First-principles data

At the DFT-PBEsol level, MgHg3Te4 [Cm] shows an average Mg-site bond length (4 nearest neighbors) of 2.796 Å. According to DFT-PBEsol, monoclinic CdMg3Se2Te2 [Pm, #6] has an average Mg-site bond length (4 nearest neighbors) of 2.688 Å. At the DFT-r2SCAN level, monoclinic ordered MgS0.5Te0.5 [Cm, #8] shows an average Mg-site bond length (4 nearest neighbors) of 2.628 Å. According to PBE+D3(BJ), monoclinic SnMgO2 [Cm, #8] has an average Mg-site bond length (4 nearest neighbors) of 2.027 Å. According to DFT-PBEsol, monoclinic HgMgSnSe2S2 [C2, #5] has an average Mg-site bond length (4 nearest neighbors) of 2.520 Å. At the DFT-PBEsol level, monoclinic Cd3Mg3S5Se [Cm, #8] shows an average Mg-site bond length (4 nearest neighbors) of 2.480 Å. According to DFT-r2SCAN, monoclinic Mg4Hg2SeSTe4 [C2, #5] has an average Mg-site bond length (4 nearest neighbors) of 2.723 Å. At the DFT-PBEsol level, Mg10SSe8Te [Cm] shows an average Mg-site bond length (4 nearest neighbors) of 2.581 Å. According to DFT-r2SCAN, monoclinic Mg4TeSeS2 [Cm, #8] has an average Mg-site bond length (4 nearest neighbors) of 2.570 Å. According to DFT-PBEsol, monoclinic Be3MgO4 [Pm, #6] has an average Mg-site bond length (4 nearest neighbors) of 1.894 Å. At the DFT-PBEsol level, monoclinic MgMnTe2 [Cm, #8] shows an average Mg-site bond length (4 nearest neighbors) of 2.772 Å. According to DFT-PBEsol, Pb4Mg4S7Se [Cm] has an average Mg-site bond length (4 nearest neighbors) of 2.475 Å.